Simulation summary

Within r²SCAN, TaNb4C5 [Immm, #71] is found to have a shear modulus G of 218 GPa and a modulus of elasticity of 532 GPa.
Within r²SCAN, wolframite InTaO4 [P2/c, #13] is found to have a shear modulus G of 76 GPa and a modulus of elasticity of 202 GPa.
Mg3ZnSe4 [Pmn21, #31] was studied in r²SCAN, where its shear modulus G equals 19 GPa and its modulus of elasticity equals 52 GPa.
Within r²SCAN, Sm2MgPtO6 [P21/c] is found to have a shear modulus G of 76 GPa and a modulus of elasticity of 199 GPa.
Within r²SCAN, Y2Ni2In [P4/mbm, #127] is found to have a shear modulus G of 39 GPa and a modulus of elasticity of 101 GPa.
VFeCo4Ga2 [P4/mmm, #123] was studied in r²SCAN, where its shear modulus G equals 103 GPa and its modulus of elasticity equals 263 GPa.
Within r²SCAN, Zr6PtBi2 [P-62m, #189] is found to have a shear modulus G of 59 GPa and a modulus of elasticity of 151 GPa.
CuAu2AsTe4 [I-42m, #121] was studied in r2SCAN+rVV10, where its shear modulus G equals 13 GPa and its modulus of elasticity equals 36 GPa.
Er2NiGe [P21/m, #11] was studied in r²SCAN, where its shear modulus G equals 48 GPa and its modulus of elasticity equals 122 GPa.
MgCdTe2 [R3m, #160] was studied in r²SCAN, where its shear modulus G equals 14 GPa and its modulus of elasticity equals 37 GPa.
NaLiZnSe2 [P3m1, #156] was studied in r²SCAN, where its shear modulus G equals 22 GPa and its modulus of elasticity equals 55.2 GPa.
Sc3TiN4 [Cmmm] was studied in r²SCAN, where its shear modulus G equals 183 GPa and its modulus of elasticity equals 436 GPa.